DFT results

Formula & Space group & Functional & Result \\
\hline
PdPt$_{6}$Cu$_{5}$ & #10 & r2SCAN & states at the Fermi level per eV per atom of its element (Pd 4d) 1.31; states at the Fermi level per eV per atom of its element (Pt 5d) 0.92; states at the Fermi level per eV per atom of its element (Cu 3d) 0.38 \\
HfZnGa$_{6}$ & #123 & r2SCAN & states at the Fermi level per eV per atom of its element (Hf 5d) 0.91; states at the Fermi level per eV per atom of its element (Zn 3d) 0.010; states at the Fermi level per eV per atom of its element (Ga 4s) 0.076; states at the Fermi level per eV per atom of its element (Ga 4p) 0.21 \\
InCr$_{5}$Se$_{8}$ & #216 & r2SCAN & states at the Fermi level per eV per atom of its element (In 5s) 0.003; states at the Fermi level per eV per atom of its element (In 5p) 0.002; states at the Fermi level per eV per atom of its element (Cr 3d) 0.033; states at the Fermi level per eV per atom of its element (Se 4p) 0.014 \\
VRh$_{4}$Pt & #65 & r2SCAN & states at the Fermi level per eV per atom of its element (V 3d) 0.59; states at the Fermi level per eV per atom of its element (Rh 4d) 0.72; states at the Fermi level per eV per atom of its element (Pt 5d) 0.39 \\
YCo$_{2}$AsN & #63 & r2SCAN & states at the Fermi level per eV per atom of its element (Y 4d) 0.22; states at the Fermi level per eV per atom of its element (Co 3d) 0.92; states at the Fermi level per eV per atom of its element (As 4s) 0.023; states at the Fermi level per eV per atom of its element (As 4p) 0.20; states at the Fermi level per eV per atom of its element (N 2p) 0.21 \\
Ba$_{2}$PdIn$_{4}$Ga$_{3}$ & #115 & r2SCAN & states at the Fermi level per eV per atom of its element (Ba 5d) 0.61; states at the Fermi level per eV per atom of its element (Pd 4d) 0.29; states at the Fermi level per eV per atom of its element (In 5s) 0.080; states at the Fermi level per eV per atom of its element (In 5p) 0.50; states at the Fermi level per eV per atom of its element (Ga 4s) 0.047; states at the Fermi level per eV per atom of its element (Ga 4p) 0.30 \\
Sc$_{5}$Zn$_{2}$Ga$_{5}$ & #71 & r2SCAN & states at the Fermi level per eV per atom of its element (Sc 3d) 0.68; states at the Fermi level per eV per atom of its element (Zn 3d) 0.013; states at the Fermi level per eV per atom of its element (Ga 4s) 0.022; states at the Fermi level per eV per atom of its element (Ga 4p) 0.15 \\
ScFeGa$_{3}$ & #221 & r2SCAN & states at the Fermi level per eV per atom of its element (Sc 3d) 0.35; states at the Fermi level per eV per atom of its element (Fe 3d) 0.98; states at the Fermi level per eV per atom of its element (Ga 4s) 0.034; states at the Fermi level per eV per atom of its element (Ga 4p) 0.16 \\
Ca$_{3}$ScMg$_{4}$ & #123 & r2SCAN & states at the Fermi level per eV per atom of its element (Ca 3d) 0.79; states at the Fermi level per eV per atom of its element (Sc 3d) 1.36 \\
Ac$_{4}$NiRhBr$_{2}$ & #10 & r2SCAN+rVV10 & states at the Fermi level per eV per atom of its element (Ac 6d) 0.65; states at the Fermi level per eV per atom of its element (Ac 5f) 0.10; states at the Fermi level per eV per atom of its element (Ni 3d) 0.080; states at the Fermi level per eV per atom of its element (Rh 4d) 0.062; states at the Fermi level per eV per atom of its element (Br 4p) 0.033 \\
YMgRu & #14 & r2SCAN & states at the Fermi level per eV per atom of its element (Y 4d) 0.57; states at the Fermi level per eV per atom of its element (Ru 4d) 0.96 \\
Y$_{8}$FeGa$_{2}$ & #12 & r2SCAN & states at the Fermi level per eV per atom of its element (Y 4d) 0.89; states at the Fermi level per eV per atom of its element (Fe 3d) 0.47; states at the Fermi level per eV per atom of its element (Ga 4s) 0.016; states at the Fermi level per eV per atom of its element (Ga 4p) 0.28 \\
SrAuZn2Al & I4mm & r2SCAN & states at the Fermi level per eV per atom of its element (Sr 4d) 0.80; states at the Fermi level per eV per atom of its element (Au 5d) 0.077; states at the Fermi level per eV per atom of its element (Zn 3d) 0.010; states at the Fermi level per eV per atom of its element (Al 3p) 0.67 \\
La$_{3}$NiPd$_{2}$Sn$_{3}$ & #189 & r2SCAN & states at the Fermi level per eV per atom of its element (La 5d) 0.27; states at the Fermi level per eV per atom of its element (La 4f) 0.027; states at the Fermi level per eV per atom of its element (Ni 3d) 0.25; states at the Fermi level per eV per atom of its element (Pd 4d) 0.068; states at the Fermi level per eV per atom of its element (Sn 5s) 0.027; states at the Fermi level per eV per atom of its element (Sn 5p) 0.13 \\
La$_{2}$MgRh$_{4}$As$_{3}$ & #115 & r2SCAN & states at the Fermi level per eV per atom of its element (La 5d) 0.45; states at the Fermi level per eV per atom of its element (La 4f) 0.079; states at the Fermi level per eV per atom of its element (Rh 4d) 0.49; states at the Fermi level per eV per atom of its element (As 4s) 0.026; states at the Fermi level per eV per atom of its element (As 4p) 0.26 \\
Nb$_{4}$AuC$_{2}$Sb & #187 & r2SCAN & states at the Fermi level per eV per atom of its element (Nb 4d) 0.56; states at the Fermi level per eV per atom of its element (Au 5d) 0.10; states at the Fermi level per eV per atom of its element (C 2p) 0.048; states at the Fermi level per eV per atom of its element (Sb 5s) 0.010; states at the Fermi level per eV per atom of its element (Sb 5p) 0.097 \\